Simulation summary

## Hg<sub>4</sub>Cu (I4/mmm)
optB88-vdW results
remark: doubtful: it relaxed to a cell whose proportions differ from the given one's by over 8%
heat of formation: 0.02 eV per atom

## BaPtWO<sub>6</sub> (P312)
hybrid DFT (HSE06) results
heat of formation: -1.86 eV per atom

## YBiS<sub>2</sub>Se (P2/m)
rVV10 results
heat of formation: -1.24 eV per atom

## CsRbV2As4 (F-43m)
LAK results
remark: doubtful: it includes the strain energy of another functional's geometry
heat of formation: -0.31 eV per atom